Computed values

r2SCAN with HSE06 band edges gives N vacancy in Zr3O3N2 (Cm) (site 2a at 0.56 0 0.36) (remark: further charges may be stable) a ZPL of the conduction-band-to-defect transition (initial charge state +3) of 2.18 eV, a relaxation energy E_rel (electron capture, initial charge +3) of 0.74 eV, a mean energy of the phonons coupled to electron capture by a center of charge +3 of 58 meV, a lower bound on the HR factor for electron capture at charge +3 of 12.9, a classical energy barrier to non-radiative electron capture by the defect in charge state +3 of 0.70 eV and an emission maximum assuming radiative electron capture by a center of charge +3 of 1.44 eV. HSE06 hybrid DFT predicts that a B1 Cl1 N2 Sr2(1 0 0) slab (Pnma) (terminated by Cl over Sr, from the bulk band edges) has an ionisation energy of 4.7 eV. HSE06 hybrid DFT gives an O13 Sr2 Ti6(1 0 0) slab (C2/m) (terminated by Sr over O, from the bulk band edges) an ionisation energy of 4.0 eV. HSE06 hybrid DFT predicts that Li on Cd's site in Cu2CdGeSe4 (Pmn21) has an acceptor ionization energy (0/−) of 0.05 eV and a charge-state transition level (0/−) under the CBM of 0.89 eV. r2SCAN meta-GGA predicts that the (010) surface of NaInW2O8 (P2/c) (ending in 4 O over NaIn) has an isotropic surface stress f (tensile positive) of 0.7 N/m. r2SCAN meta-GGA gives a random alloy of Pt0.25Rh0.75 (Fm-3m) a cell volume per atom of 14 Å³ per atom. r2SCAN with HSE06 band edges gives substitutional I in diamond-cubic Ge (Fd3̄m) (Δμ at the growth limit of lowest defect ΔHf) (remark: further charges may be stable) an energy of formation for net charge -3 with the electron chemical potential at the VBM of 7.02 eV. r2SCAN+U predicts that a Mn1 O2 Rb1(1 0 0) slab (P1̄) (terminated by Rb over Rb and Rb, from the bulk band edges) has an EA of -0.4 eV.